Computed values

tetragonal Ba2YCu3O6 (space group P4/mmm), carriers: holes / DFT-HSE06 (remark: without spin-orbit coupling) / minimum same-k energy spacing between the topmost valence band and the next near the valence band maximum in HSE06 0.00 eV
Li<sub>2</sub>Te<sub>2</sub>Zn (space group No. 43), carriers: both / DFT-HSE06 / minimum same-k energy spacing between the topmost valence band and the next near the valence band maximum in HSE06 0.05 eV / heavier of the HSE06 electron and hole DOS masses 0.64 m_e
S<sub>3</sub>Tl<sub>2</sub> (space group No. 186), carriers: both / DFT-HSE06 / minimum same-k energy spacing between the topmost valence band and the next near the valence band maximum in HSE06 0.22 eV / e–h direction contrast at the HSE06 level 5.4 / averaged effective mass of the heavier carrier type with the HSE06 hybrid functional 0.88 m_e
NaOSbSr<sub>2</sub> (space group No. 123), carriers: both / DFT-HSE06 / minimum same-k energy spacing between the topmost valence band and the next near the valence band maximum in HSE06 0.24 eV / averaged effective mass of the heavier carrier type with the HSE06 hybrid functional 0.21 m_e
Ba3Mg4Cd2As6 (space group I4/mmm), carriers: both / DFT-HSE06 / minimum same-k energy spacing between the topmost valence band and the next near the valence band maximum in HSE06 0.13 eV / e–h direction contrast at the HSE06 level 57.2 / averaged effective mass of the heavier carrier type with the HSE06 hybrid functional 0.55 m_e
Li<sub>2</sub>P<sub>2</sub>Si (space group No. 43), carriers: both / DFT-HSE06 / minimum same-k energy spacing between the topmost valence band and the next near the valence band maximum in HSE06 0.15 eV
NaSbSe<sub>2</sub> (space group No. 227), carriers: both / DFT-HSE06 / minimum same-k energy spacing between the topmost valence band and the next near the valence band maximum in HSE06 0.00 eV / largest effective mass over electrons and holes and all directions in HSE06 1.22 m_e
SrTe<sub>2</sub>Tl<sub>2</sub> (space group No. 166), carriers: both / DFT-HSE06 / minimum same-k energy spacing between the topmost valence band and the next near the valence band maximum in HSE06 0.92 eV / averaged effective mass of the heavier carrier type with the HSE06 hybrid functional 0.34 m_e
r-BN (space group No. 160) / DFT-HSE06 (remark: or more) / minimum same-k energy spacing between the topmost valence band and the next near the valence band maximum in HSE06 3.00 eV